We ran LAK on r2SCAN geometries on a Zn atom (bonded to 5 O; 3.70 Å from the defect) at interstitial H (charge -1; as a hydroxyl; nearest metals Zn at 2.4 Å, Zn at 2.4 Å, Zn at 2.6 Å, Zn at 2.7 Å and In at 2.7 Å) in amorphous InGaZnO_x (In/Ga/Zn molar ratio 1/3/6) (remark: such values missed their lab check; a learned potential made the glass; it may ionize in a larger cell; metals trap two of the electrons, and in HSE06 such forms are almost never as stable as charge +1) and found that its quadrupole coupling C_Q of ⁶⁷Zn is 9.7 MHz.
When an additional O atom in a-W$_{36}$Si$_{14}$N$_{50}$ (averaged over structural models, ZPE neglected) is calculated with PBEsol on rescaled r2SCAN geometries (remark: not checked against measurements; for H in metallic glasses such barriers are mostly above the measured ones; a learned potential made the glass), the activation energy of permeation (per atom, from triplet O2 gas) is -0.67 eV and the activation energy of diffusion is 3.21 eV.
When the entrance-channel complex of the gas-phase MoO$_{2}$F$_{2}$ + Al(CH$_{3}$)$_{2}$Cl → MoO$_{2}$ClF + Al(CH$_{3}$)$_{2}$F exchange reaction (calculated as a singlet) is calculated with PW6B95-D3(BJ)//ωB97X-D3(BJ) (remark: not checked against measurements), the enthalpy at 298 K relative to the separated reactants is -94.5 kJ/mol.
We ran r2SCAN+rVV10 on gadolinium- and silicon-doped Pca2_1 ZrO$_{2}$ with the two dopants on 6.25% and 3.12% of the cation sites respectively and 1.56% of the O sites vacant for charge compensation (zero stress, single Zr$_{29}$Gd$_{2}$SiO$_{63}$ SQS, homogeneous polarization switching via Pbcm, O ions crossing the cation planes) and found that its mean travel of the anions relative to the cations is 0.777 Å and its effective charge of an anion over its travel is -2.01 e.